DFT results

monoclinic Zr$_{2}$P$_{2}$O in C2/m, -1% biaxial strain parallel to (100)
functional: SG4
DOS within ~0.2 eV of E$_{F}$: 0.181 states/eV per atom
E$_{strain}$: 2.833 meV atom⁻¹
average of the two in-plane principal stresses (tension taken as positive): -2.400 GPa

monoclinic CdZnOS in Cc
functional: MACE-MPA-0+D3(BJ) (machine-learned potential)
incompressibility: 88 GPa

trigonal barium arsenide in P$\bar{3}$m1
functional: DFT-HSE06
calculated lowest direct bandgap: 1.100 eV

hexagonal gallium(III) sulfide, -1% biaxial strain parallel to (11$\bar{2}$0)
functional: PET-OMat-S (machine-learned potential)
E$_{strain}$: 1.158 meV atom⁻¹
average of the two in-plane principal stresses (tension taken as positive): -0.825 GPa

tetragonal RbCs$_{3}$S$_{2}$ in P$\bar{4}$m2
functional: DFT-r2SCAN
frequency of the lowest Γ-point optical mode (negative values denote imaginary frequencies): 38.21 cm^-1
mean clamped-ion dielectric constant: 3.206
directionally averaged long-wavelength refractive index: 1.790
birefringence n$_{∥}$ − n$_{⊥}$ relative to the optic axis: 0.000

In3Ga3Sb5As in P3m1
functional: DFT-r2SCAN
atomic volume: 31 A^3/atom

tetragonal Cu$_{2}$Sc$_{2}$Ba$_{3}$O$_{5}$S$_{2}$ in I4/mmm
functional: DFT-HSE06
formation energy from the elements: -2.6 eV atom⁻¹

orthorhombic dipotassium ditelluride in Pbam, -2.4% biaxial strain parallel to (001)
functional: SOGGA11
calculated lowest direct bandgap: 1.127 eV